Calculated properties

trigonal Mg2SiS4 (P-3m1), +2% strain applied along the [11-20] axis by HSE => lattice parameter a 7.349 angstrom, unit cell dimension c 5.926 angstrom, mass per unit volume 2.422 g/cm³, mean NN distance 2.257 angstrom, d_min(Mg–first shell) 2.554 angstrom, longest Mg bond length in the first coordination shell 2.743 angstrom
rhombohedral NaBrF2 (R-3m), -3.6% biaxial strain in (0001), no Poisson relaxation by r²SCAN => median energy of optical transitions 8.687 eV, ΔE vs. the undeformed cell 10.82 meV/atom, average in-plane normal stress (+ tensile, − compressive) -2.627 GPa
tetragonal Au4Nb (I4/mmm) by GGA-PBEsol => volume per atom 17.0 Å³/atom
tetragonal Al2PtRu2IrMn2 (P-4m2), using the Mn2IrCo2PtAl2 cell parameters by PBEsol+DMFT => long-time d-shell moment in the paramagnet (maximum over sites) 3.406 μ_B, maximum short-time (τ = 0) d-shell moment 3.606 μ_B
Cd2Mn2SSe3 (P1) by AK13 => calculated energy band gap 2.81 eV
NiAg8In5 (Amm2) by r²SCAN => longest Ni bond length in the first coordination shell 3.111 angstrom
La2NiAl4Si2 (I4/mmm) by PBEsol+DMFT => long-time d-shell moment in the paramagnet (maximum over sites) 0.003 μ_B, maximum short-time (τ = 0) d-shell moment 0.961 μ_B, quasiparticle mass renormalization 1.015
tetragonal Ir4Fe5 (I4/mmm) by GGA-PBEsol (remark: not the ground state; without LO-TO splitting) => highest Γ-point phonon frequency 266 cm⁻¹
tetragonal GaNi4Pt4 (I4/mmm) by HSE => formation energy from the elements -0.43 eV per atom
C14H4S12 (P-1), +2.4% biaxial strain in the (010) plane by r2SCAN+D3(BJ)-ATM => electron band mass 2.65 m_0
Sc4Bi3Te (Cmmm) by AM05 (remark: doubtful: it includes the strain energy of another functional's geometry) => formation energy from the elements -0.81 eV per atom
triclinic C12H10Cl2HgN2O4 (P-1), external pressure of 1 GPa by SCAN => calculated energy band gap 2.39 eV